scalar-relativistic ωB97M-V predicts that an isolated neutral Si–Co atom pair (head-on impact, CM-frame energies, lowest electronic state obtained) (remark: not checked against measurements) has a minimum approach distance at an energy of 1000 eV of 0.4535 Å and a minimum approach distance at an energy of 3000 eV of 0.3005 Å. scalar-relativistic MP2 predicts that an isolated neutral Cr–Co atom pair (head-on impact, CM-frame energies, lowest electronic state obtained) (remark: not checked against measurements) has a minimum approach distance at an energy of 100 eV of 0.893 Å, a minimum approach distance at an energy of 300 eV of 0.698 Å, a minimum approach distance at an energy of 1000 eV of 0.512 Å and a minimum approach distance at an energy of 3000 eV of 0.3547 Å. scalar-relativistic MP2 gives an isolated pair of neutral B and Kr atoms (lowest electronic state found, head-on collision, by centre-of-mass energy) (remark: not checked against measurements) a minimum approach distance at an energy of 1 eV of 2.083 Å, a minimum approach distance at an energy of 3 eV of 1.699 Å, a minimum approach distance at an energy of 10 eV of 1.358 Å, a minimum approach distance at an energy of 30 eV of 1.093 Å, a minimum approach distance at an energy of 100 eV of 0.810 Å and a minimum approach distance at an energy of 300 eV of 0.564 Å. scalar-relativistic CCSD(T) gives an isolated neutral Ar–Kr atom pair (head-on impact, CM-frame energies, lowest electronic state obtained) (remark: the same calculation in r2SCAN missed its lab check on noble gases' repulsion below 80 eV) a minimum approach distance at an energy of 1000 eV of 0.537 Å. scalar-relativistic CCSD(T) gives an isolated neutral Ca–Mo atom pair (head-on impact, CM-frame energies, lowest electronic state obtained) (remark: not checked against measurements) a minimum approach distance at an energy of 10 eV of 1.579 Å, a minimum approach distance at an energy of 30 eV of 1.330 Å, a minimum approach distance at an energy of 100 eV of 1.045 Å, a minimum approach distance at an energy of 300 eV of 0.809 Å, a minimum approach distance at an energy of 1000 eV of 0.571 Å and a minimum approach distance at an energy of 3000 eV of 0.3908 Å. scalar-relativistic Hartree-Fock predicts that an isolated neutral Se–Pt atom pair (head-on impact, CM-frame energies, lowest electronic state obtained) (remark: not checked against measurements) has a minimum approach distance at an energy of 300 eV of 0.930 Å, a minimum approach distance at an energy of 1000 eV of 0.687 Å and a minimum approach distance at an energy of 3000 eV of 0.507 Å. scalar-relativistic Hartree-Fock predicts that an isolated pair of neutral F and Ge atoms (lowest electronic state found, head-on collision, by centre-of-mass energy) (remark: not checked against measurements) has a minimum approach distance at an energy of 1 eV of 1.349 Å, a minimum approach distance at an energy of 3 eV of 1.299 Å, a minimum approach distance at an energy of 10 eV of 1.189 Å, a minimum approach distance at an energy of 30 eV of 1.039 Å, a minimum approach distance at an energy of 100 eV of 0.836 Å and a minimum approach distance at an energy of 300 eV of 0.616 Å. scalar-relativistic LDA gives an isolated pair of neutral Te and Pt atoms (lowest electronic state found, head-on collision, by centre-of-mass energy) (remark: not checked against measurements) a minimum approach distance at an energy of 300 eV of 1.015 Å, a minimum approach distance at an energy of 1000 eV of 0.763 Å and a minimum approach distance at an energy of 3000 eV of 0.563 Å. scalar-relativistic LDA predicts that an isolated neutral V–I atom pair (head-on impact, CM-frame energies, lowest electronic state obtained) (remark: not checked against measurements) has a minimum approach distance at an energy of 1 eV of 1.871 Å, a minimum approach distance at an energy of 3 eV of 1.798 Å, a minimum approach distance at an energy of 10 eV of 1.636 Å, a minimum approach distance at an energy of 30 eV of 1.415 Å, a minimum approach distance at an energy of 100 eV of 1.129 Å and a minimum approach distance at an energy of 300 eV of 0.865 Å. scalar-relativistic r2SCAN gives an isolated pair of neutral Ca and Kr atoms (lowest electronic state found, head-on collision, by centre-of-mass energy) (remark: not checked against measurements) a minimum approach distance at an energy of 1000 eV of 0.545 Å and a minimum approach distance at an energy of 3000 eV of 0.3756 Å. scalar-relativistic CCSD(T) gives an isolated neutral B–Pb atom pair (head-on impact, CM-frame energies, lowest electronic state obtained) (remark: not checked against measurements; lacks spin-orbit coupling, which matters here) a minimum approach distance at an energy of 1 eV of 1.679 Å, a minimum approach distance at an energy of 3 eV of 1.573 Å, a minimum approach distance at an energy of 10 eV of 1.382 Å, a minimum approach distance at an energy of 30 eV of 1.147 Å and a minimum approach distance at an energy of 100 eV of 0.876 Å. scalar-relativistic PBE0 gives an isolated neutral Cl–Zr atom pair (head-on impact, CM-frame energies, lowest electronic state obtained) (remark: not checked against measurements) a minimum approach distance at an energy of 1000 eV of 0.540 Å and a minimum approach distance at an energy of 3000 eV of 0.3686 Å. scalar-relativistic CCSD(T) gives an isolated neutral Ar–Pd atom pair (head-on impact, CM-frame energies, lowest electronic state obtained) (remark: not checked against measurements) a minimum approach distance at an energy of 1 eV of 1.979 Å, a minimum approach distance at an energy of 3 eV of 1.794 Å, a minimum approach distance at an energy of 10 eV of 1.554 Å, a minimum approach distance at an energy of 30 eV of 1.307 Å, a minimum approach distance at an energy of 100 eV of 1.029 Å and a minimum approach distance at an energy of 300 eV of 0.804 Å. scalar-relativistic ωB97M-V predicts that an isolated pair of neutral K and Au atoms (lowest electronic state found, head-on collision, by centre-of-mass energy) (remark: not checked against measurements) has a minimum approach distance at an energy of 1000 eV of 0.627 Å and a minimum approach distance at an energy of 3000 eV of 0.4416 Å. scalar-relativistic CCSD(T) predicts that an isolated neutral Ga–Hf atom pair (head-on impact, CM-frame energies, lowest electronic state obtained) (remark: not checked against measurements; lacks spin-orbit coupling, which matters here) has a minimum approach distance at an energy of 1 eV of 2.017 Å, a minimum approach distance at an energy of 3 eV of 1.885 Å, a minimum approach distance at an energy of 10 eV of 1.645 Å, a minimum approach distance at an energy of 30 eV of 1.390 Å and a minimum approach distance at an energy of 100 eV of 1.113 Å. scalar-relativistic CCSD(T) gives an isolated neutral Be–Y atom pair (head-on impact, CM-frame energies, lowest electronic state obtained) (remark: not checked against measurements; less sure, as one determinant describes the pair poorly) a minimum approach distance at an energy of 3 eV of 1.779 Å and a minimum approach distance at an energy of 10 eV of 1.358 Å. scalar-relativistic LDA gives an isolated pair of neutral Ni and Ru atoms (lowest electronic state found, head-on collision, by centre-of-mass energy) (remark: not checked against measurements) a minimum approach distance at an energy of 1 eV of 1.578 Å, a minimum approach distance at an energy of 3 eV of 1.521 Å, a minimum approach distance at an energy of 10 eV of 1.398 Å, a minimum approach distance at an energy of 30 eV of 1.232 Å, a minimum approach distance at an energy of 100 eV of 1.013 Å and a minimum approach distance at an energy of 300 eV of 0.805 Å. scalar-relativistic ωB97M-V gives an isolated neutral S–Sn atom pair (head-on impact, CM-frame energies, lowest electronic state obtained) (remark: not checked against measurements) a minimum approach distance at an energy of 1000 eV of 0.572 Å and a minimum approach distance at an energy of 3000 eV of 0.3862 Å. scalar-relativistic r2SCAN predicts that an isolated neutral Ti–Rb atom pair (head-on impact, CM-frame energies, lowest electronic state obtained) (remark: not checked against measurements) has a minimum approach distance at an energy of 300 eV of 0.812 Å, a minimum approach distance at an energy of 1000 eV of 0.560 Å and a minimum approach distance at an energy of 3000 eV of 0.3867 Å. scalar-relativistic CCSD(T) gives an isolated neutral N–Se atom pair (head-on impact, CM-frame energies, lowest electronic state obtained) (remark: not checked against measurements; less sure, as one determinant describes the pair poorly) a minimum approach distance at an energy of 300 eV of 0.592 Å. scalar-relativistic PBE0 gives an isolated neutral Si–Se atom pair (head-on impact, CM-frame energies, lowest electronic state obtained) (remark: not checked against measurements) a minimum approach distance at an energy of 1000 eV of 0.4941 Å and a minimum approach distance at an energy of 3000 eV of 0.3248 Å. scalar-relativistic PBE0 predicts that an isolated neutral Be–Sc atom pair (head-on impact, CM-frame energies, lowest electronic state obtained) (remark: not checked against measurements) has a minimum approach distance at an energy of 1000 eV of 0.2814 Å and a minimum approach distance at an energy of 3000 eV of 0.1594 Å. scalar-relativistic CCSD(T) gives an isolated neutral Sr–La atom pair (head-on impact, CM-frame energies, lowest electronic state obtained) (remark: not checked against measurements; less sure, as one determinant describes the pair poorly) a minimum approach distance at an energy of 1 eV of 2.668 Å, a minimum approach distance at an energy of 3 eV of 2.301 Å and a minimum approach distance at an energy of 3000 eV of 0.500 Å. scalar-relativistic Hartree-Fock predicts that an isolated neutral Sr–Pd atom pair (head-on impact, CM-frame energies, lowest electronic state obtained) (remark: not checked against measurements) has a minimum approach distance at an energy of 1000 eV of 0.672 Å and a minimum approach distance at an energy of 3000 eV of 0.4751 Å.